Computed values

r2SCAN+rVV10 run on AgCuPSe4 in I-4, (001) surface, ending in half a plane of AgCu over 2 Se finished: mean surface energy γ = 0.47 J m-2, mean tensile surface stress averaged over in-plane directions = -0.2 N/m
r²SCAN run on Al3Ni2Y (11-20) surface in P6/mmm, outermost layer a half-occupied layer of Al, subsurface Al and, on the other side, outermost layer a half-occupied layer of Al, subsurface Y3Ni2Al finished: mean surface energy γ = 1.77 J m-2, mean tensile surface stress averaged over in-plane directions = 1.7 N/m
r2SCAN+U run on CrGeMnO6 (101) surface in P42nm, outermost layer O, subsurface Ge, O, O and Mn and, on the other side, outermost layer O, subsurface Cr, O, O and Mn finished: mean surface energy γ = 1.28 J m-2, occupied surface-state level above the bulk VBM = 0.35 eV, mean tensile surface stress averaged over in-plane directions = -0.7 N/m
r2SCAN+U run on β-CoO4S (100) surface, outermost layer a half-occupied layer of Co, subsurface 3 O finished: mean surface energy γ = 0.91 J m-2, occupied surface-state level above the bulk VBM = 0.46 eV, onset of empty surface states below the bulk CB edge = 0.49 eV, mean tensile surface stress averaged over in-plane directions = -1.4 N/m
r²SCAN run on D03 Fe3Co in Fm-3m, (111) surface, ending in Fe over Co and, on the other side, ending in Fe over Fe and Co finished: mean surface energy γ = 2.87 J m-2, mean tensile surface stress averaged over in-plane directions = 1.1 N/m
r²SCAN run on Ga6Hf3Mn2 (001) surface in Pmmn, outermost layer Ga, subsurface Ga and 4 Mn and, on the other side, outermost layer Hf, subsurface 2 Ga and 2 Hf finished: mean surface energy γ = 1.63 J m-2, mean tensile surface stress averaged over in-plane directions = 0.8 N/m
r²SCAN run on PrRh2Ge2 in I4/mmm, (101) surface, ending in Pr over Rh and, on the other side, ending in Rh over Ge finished: mean surface energy γ = 1.61 J m-2, mean tensile surface stress averaged over in-plane directions = 1.1 N/m
r²SCAN run on Mn4CoAl5 in P4/mmm, (001) surface, ending in Al over Mn, Al, Mn and Al and, on the other side, ending in Mn over Al, Mn, Al and Co finished: mean surface energy γ = 1.99 J m-2, mean tensile surface stress averaged over in-plane directions = 0.0 N/m
r²SCAN run on Al18Cr2Mg3 (100) surface in Fd-3m, outermost layer 4 Al, subsurface Al and, on the other side, outermost layer 2 Al, subsurface MgAl4 finished: mean surface energy γ = 1.14 J m-2, mean tensile surface stress averaged over in-plane directions = 2.1 N/m
r²SCAN run on CPrRh3 (111) surface in Pm-3m, outermost layer C, subsurface PrRh3 and, on the other side, outermost layer PrRh3, subsurface C finished: mean surface energy γ = 1.61 J m-2, mean tensile surface stress averaged over in-plane directions = 2.3 N/m
r²SCAN run on Au2Ga2ScZr (10-11) surface in P-6m2, outermost layer a half-occupied layer of Au, subsurface Ga and, on the other side, outermost layer a half-occupied layer of Au, subsurface Zr finished: mean surface energy γ = 1.60 J m-2, mean tensile surface stress averaged over in-plane directions = 0.5 N/m
r²SCAN run on O12Ru3Sr (10-11) surface in R3c, outermost layer O, subsurface a half-occupied layer of O, O, Ru (out of RuO), O, 2 O, Sr, Ru (out of RuO) and O and, on the other side, outermost layer O (out of RuO), subsurface Ru, O, O, O, O (out of RuO), a half-occupied layer of O and RuO finished: mean surface energy γ = 0.14 J m-2, mean tensile surface stress averaged over in-plane directions = -0.1 N/m
r²SCAN run on Al2S4Sr (001) surface in Fddd, outermost layer a half-occupied layer of Sr, subsurface S finished: mean surface energy γ = 0.52 J m-2, onset of empty surface states below the bulk CB edge = 0.57 eV, mean tensile surface stress averaged over in-plane directions = -0.4 N/m
r²SCAN run on CoSi3Y3 (001) surface in C2/m, outermost layer Y, subsurface Si and, on the other side, outermost layer YSi, subsurface YSi finished: mean surface energy γ = 1.25 J m-2, mean tensile surface stress averaged over in-plane directions = 2.1 N/m
r²SCAN run on Au2GdSi2 (101) surface in I4/mmm, outermost layer Au, subsurface Si and, on the other side, outermost layer Gd, subsurface Au finished: mean surface energy γ = 1.19 J m-2, mean tensile surface stress averaged over in-plane directions = 1.2 N/m
r²SCAN run on Mg3MnNi2 (100) surface in Fd-3m, outermost layer 2 Mn, subsurface 2 Ni and, on the other side, outermost layer 2 Ni, subsurface Mg finished: mean surface energy γ = 1.42 J m-2, mean tensile surface stress averaged over in-plane directions = 0.5 N/m